We ran DFT (r2SCAN) on Zn6ZrSc (P-6m2) and found that its average volume per atom is 16.0 A^3/atom.
When Au2Ag7Pt2 (C2/m) is calculated with DFT (r2SCAN), the average volume per atom is 17.6 A^3/atom.
We ran DFT (r2SCAN) on PuMgCa2O6 (P2_1/c) and found that its average volume per atom is 12.6 A^3/atom.
When PdNiLa3 (C2/m) is calculated with DFT (r2SCAN), the average volume per atom is 27.3 A^3/atom.